a-InGaZnO4 cooled at a rate of 270 × 10¹² K/s, Ga atom (bonded to 4 O; 2.93 Å from the defect) at interstitial H (charge -1; as H on metal; nearest metals Zn at 1.7 Å, In at 1.9 Å, Ga at 2.9 Å, In at 3.1 Å and Ga at 3.5 Å) by LAK on r²SCAN geometries (remark: such values missed their lab check; a learned potential made the glass; usually not the lowest form at this charge; includes a lasting rearrangement of the glass) → gallium-71 quadrupolar coupling C_Q 17.1 MHz
amorphous Ga-Zn-O with Ga:Zn = 1:1, Ga atom (bonded to 4 O at 1.81 to 1.87 Å), pristine structure from quench run 2 by r²SCAN (remark: such values missed their lab check; a learned potential made the glass) → gallium-71 quadrupolar coupling C_Q 22.2 MHz, quadrupolar asymmetry parameter ηQ 0.30
a-In–Ga–Zn–O with cation ratio In:Ga:Zn = 2:3:1, Ga atom (bonded to 4 O; 3.03 Å from the defect) at interstitial H (charge +1; as a hydroxyl; nearest metals Ga at 2.6 Å, In at 2.6 Å, Ga at 2.7 Å, In at 2.8 Å and In at 3.0 Å) by r²SCAN (remark: such values missed their lab check; a learned potential made the glass) → gallium-71 quadrupolar coupling C_Q 12.4 MHz, quadrupolar asymmetry parameter ηQ 0.23
a-In–Ga–Zn–O with cation ratio In:Ga:Zn = 5:1:3, Ga atom (neighbours O at 1.81, 1.83, 1.83 and 1.92 Å; nearest metal Zn at 3.24 Å; 2.41 Å from the defect) at interstitial H (charge +1; as a hydroxyl; nearest metals Zn at 2.2 Å, Ga at 2.4 Å, In at 2.5 Å, In at 2.8 Å and In at 2.9 Å) by HSE06 on r²SCAN geometries (remark: such values missed their lab check; a learned potential made the glass) → gallium-71 quadrupolar coupling C_Q 21.4 MHz, quadrupolar asymmetry parameter ηQ 0.49
a-In–Ga–Zn–O with cation ratio In:Ga:Zn = 2:2:1, Ga atom (bonded to 4 O; 3.08 Å from the defect) at interstitial H (charge -1; as a hydroxyl; nearest metals Ga at 2.6 Å, In at 2.6 Å, Ga at 2.6 Å, In at 2.7 Å and Ga at 3.1 Å) by r²SCAN (remark: such values missed their lab check; a learned potential made the glass; it may ionize in a larger cell; metals trap two of the electrons, and in HSE06 such forms are almost never as stable as charge +1) → gallium-71 quadrupolar coupling C_Q -8.1 MHz, quadrupolar asymmetry parameter ηQ 0.54
a-In–Ga–Zn–O with cation ratio In:Ga:Zn = 3:1:1, Ga atom (bonded to 4 O; 3.53 Å from the defect) at interstitial H (charge +1; as a hydroxyl; nearest metals Zn at 2.5 Å, In at 2.7 Å, Zn at 2.7 Å, In at 2.8 Å and Zn at 2.8 Å) by LAK on r²SCAN geometries (remark: such values missed their lab check; a learned potential made the glass) → gallium-71 quadrupolar coupling C_Q 16.5 MHz
a-In–Ga–Zn–O with cation ratio In:Ga:Zn = 1:3:2, Ga atom (bonded to 5 O; 3.33 Å from the defect) at interstitial H (charge -1; as H on metal; nearest metals Ga at 1.6 Å, Zn at 1.8 Å, Ga at 3.0 Å, Ga at 3.3 Å and Zn at 3.4 Å) by r²SCAN (remark: such values missed their lab check; a learned potential made the glass; usually not the lowest form at this charge) → gallium-71 quadrupolar coupling C_Q -13.1 MHz, quadrupolar asymmetry parameter ηQ 0.73
amorphous In-Ga-Zn oxide (In:Ga:Zn = 1:3:6), Ga atom (bonded to 4 O; 3.45 Å from the defect) at an O vacancy holding two H (charge 0; as two H on metals; the missing O was bonded to 1 Ga and 3 Zn; nearest metals Zn at 2.0 Å, Zn at 2.1 Å, Ga at 2.6 Å, Zn at 2.8 Å and Zn at 3.3 Å) by HSE06 on r²SCAN geometries (remark: such values missed their lab check; a learned potential made the glass) → gallium-71 quadrupolar coupling C_Q 23.7 MHz
a-In–Ga–Zn–O with cation ratio In:Ga:Zn = 1:4:1, Ga atom (bonded to 4 O; 3.26 Å from the defect) at interstitial H (charge -1; as a hydroxyl; nearest metals Ga at 2.4 Å, Zn at 2.5 Å, Zn at 2.5 Å, Ga at 2.8 Å and In at 3.0 Å) by LAK on r²SCAN geometries (remark: such values missed their lab check; a learned potential made the glass; it may ionize in a larger cell; metals trap two of the electrons, and in HSE06 such forms are almost never as stable as charge +1) → gallium-71 quadrupolar coupling C_Q 24.4 MHz
amorphous-phase Ga2O3, Ga atom (bonded to 5 O at 1.86 to 1.99 Å), pristine structure from quench run 1 by HSE06 on r²SCAN geometries (remark: such values missed their lab check; a learned potential made the glass; the sign means little, as η is near 1) → gallium-71 quadrupolar coupling C_Q 21.9 MHz
a-In–Ga–Zn–O with cation ratio In:Ga:Zn = 4:2:3, Ga atom (bonded to 4 O; 2.96 Å from the defect) at interstitial H (charge -1; as H on metal; nearest metals In at 1.7 Å, In at 2.1 Å, Zn at 2.9 Å, Ga at 3.0 Å and In at 3.1 Å) by LAK on r²SCAN geometries (remark: such values missed their lab check; a learned potential made the glass; usually not the lowest form at this charge) → gallium-71 quadrupolar coupling C_Q 18.2 MHz
amorphous In-Ga-Zn oxide (In:Ga:Zn = 3:1:2), Ga atom (bonded to 4 O; to 5 O without the defect; 3.35 Å from the defect) at interstitial H (charge -1; as H on metal; nearest metals Zn at 1.7 Å, Zn at 1.7 Å, In at 3.0 Å, In at 3.2 Å and Ga at 3.3 Å) by r²SCAN (remark: such values missed their lab check; a learned potential made the glass; the structure isn't a minimum in HSE06; usually not the lowest form at this charge; includes a lasting rearrangement of the glass) → gallium-71 quadrupolar coupling C_Q -13.2 MHz, quadrupolar asymmetry parameter ηQ 0.18
amorphous Ga-Zn-O with Ga:Zn = 5:1, Ga atom (bonded to 4 O; 2.48 Å from the defect) at interstitial H (charge +1; as a hydroxyl; nearest metals Ga at 2.5 Å, Zn at 2.6 Å, Ga at 2.8 Å, Ga at 3.4 Å and Zn at 3.5 Å) by r²SCAN (remark: such values missed their lab check; a learned potential made the glass; includes a lasting rearrangement of the glass) → gallium-71 quadrupolar coupling C_Q -16.6 MHz, quadrupolar asymmetry parameter ηQ 0.82
amorphous In-Ga-Zn oxide (In:Ga:Zn = 1:1:4), Ga atom (bonded to 4 O; 3.73 Å from the defect) at an O vacancy holding two H (charge +2; as one H on metal and a hydroxyl; the missing O was bonded to 4 Zn; nearest metals Zn at 2.0 Å, Zn at 2.3 Å, Zn at 2.3 Å, Zn at 2.3 Å and Zn at 3.5 Å) by LAK on r²SCAN geometries (remark: such values missed their lab check; a learned potential made the glass) → gallium-71 quadrupolar coupling C_Q 16.2 MHz
amorphous In-Ga-O with In:Ga = 1:1, Ga atom (bonded to 5 O; 3.44 Å from the defect) at interstitial H (charge -1; as H on metal; nearest metals In at 1.8 Å, Ga at 2.1 Å, In at 2.3 Å, Ga at 3.3 Å and In at 3.4 Å) by r²SCAN (remark: such values missed their lab check; a learned potential made the glass; usually not the lowest form at this charge) → gallium-71 quadrupolar coupling C_Q -8.4 MHz, quadrupolar asymmetry parameter ηQ 0.52
a-In–Ga–Zn–O with cation ratio In:Ga:Zn = 1:2:1, Ga atom (bonded to 4 O; 3.50 Å from the defect) at an O vacancy (charge 0; the missing O was bonded to 1 In, 2 Ga and 1 Zn; nearest metals In at 1.4 Å, Ga at 1.8 Å, Zn at 2.5 Å, Ga at 2.5 Å and Ga at 3.5 Å) by LAK on r²SCAN geometries (remark: such values missed their lab check; a learned potential made the glass; the sign means little, as η is near 1) → gallium-71 quadrupolar coupling C_Q -19.3 MHz
amorphous In-Ga-O with In:Ga = 3:1, Ga atom (bonded to 4 O; 2.73 Å from the defect) at an O vacancy (charge 0; the missing O was bonded to 1 In and 2 Ga; nearest metals Ga at 1.5 Å, In at 1.9 Å, Ga at 2.4 Å, Ga at 2.7 Å and Ga at 3.5 Å) by HSE06 on r²SCAN geometries (remark: such values missed their lab check; a learned potential made the glass) → gallium-71 quadrupolar coupling C_Q -13.0 MHz
a-In–Ga–Zn–O with cation ratio In:Ga:Zn = 1:1:2, Ga atom (bonded to 4 O at 1.80 to 1.92 Å) (the higher in coupling of 2 such), pristine structure from quench run 2 by LAK on r²SCAN geometries (remark: such values missed their lab check; a learned potential made the glass) → gallium-71 quadrupolar coupling C_Q 23.7 MHz
amorphous In-Ga-O with In:Ga = 2:1, Ga atom (bonded to 5 O; 2.51 Å from the defect) at interstitial H (charge +1; as a hydroxyl; nearest metals Ga at 2.5 Å, Ga at 2.6 Å, Ga at 2.6 Å, In at 2.8 Å and In at 2.9 Å) by r²SCAN (remark: such values missed their lab check; a learned potential made the glass) → gallium-71 quadrupolar coupling C_Q -23.5 MHz, quadrupolar asymmetry parameter ηQ 0.44
amorphous In-Ga-O with In:Ga = 1:5, Ga atom (neighbours O at 1.91, 1.92, 2.02, 2.09 and 2.25 Å; H at 1.66 Å; nearest metal Ga at 3.02 Å; 1.66 Å from the defect) at interstitial H (charge -1; as H on metal; nearest metals Ga at 1.7 Å, In at 2.3 Å, Ga at 2.5 Å, In at 2.8 Å and In at 3.1 Å) by HSE06 on r²SCAN geometries (remark: such values missed their lab check; a learned potential made the glass; usually not the lowest form at this charge) → gallium-71 quadrupolar coupling C_Q 30.7 MHz, quadrupolar asymmetry parameter ηQ 0.59
amorphous In-Ga-Zn oxide (In:Ga:Zn = 4:1:1), Ga atom (bonded to 4 O; 3.19 Å from the defect) at interstitial H (charge -1; as H on metal; nearest metals In at 1.9 Å, Zn at 2.0 Å, In at 2.0 Å, Ga at 3.2 Å and In at 3.5 Å) by LAK on r²SCAN geometries (remark: such values missed their lab check; a learned potential made the glass; usually not the lowest form at this charge) → gallium-71 quadrupolar coupling C_Q 19.7 MHz
amorphous In-Ga oxide (In:Ga = 1:2), Ga atom (bonded to 5 O at 1.84 to 2.27 Å), defect-free, quenched sample 1 by LAK on r²SCAN geometries (remark: such values missed their lab check; a learned potential made the glass) → gallium-71 quadrupolar coupling C_Q 16.1 MHz
amorphous In-Ga-Zn oxide (In:Ga:Zn = 2:1:1), Ga atom (bonded to 4 O; 3.77 Å from the defect) at interstitial H (charge -1; as H on metal; nearest metals Zn at 1.7 Å, Zn at 1.7 Å, In at 2.5 Å, Ga at 3.0 Å and Zn at 3.2 Å) by HSE06 on r²SCAN geometries (remark: such values missed their lab check; a learned potential made the glass; usually not the lowest form at this charge) → gallium-71 quadrupolar coupling C_Q 23.2 MHz